Simulation summary

| crystal | case | theory | remark | ΔE_sol(Al) (corundum + H2O in, monoclinic ZrO2 out) [eV per Al] | magnitude of the change in the vacuum-level step ΔE_vac due to doping [eV] |
|---|---|---|---|---|---|
| isolated slab with 6 metal-atom layers built from bulk antipolar Pbca ZrO2 in the (001) orientation | indexed on a 10.1 × 5.3 × 5.1 Å cell, bare, doped with 1 Al for Zr and 1 interstitial H per 53 Å² cell, dopants in the middle layers | PBEsol on r2SCAN+rVV10 geometries | not checked against measurements; includes a lasting rearrangement of the host; includes a rearrangement of a face | 0.826 | 0.98 |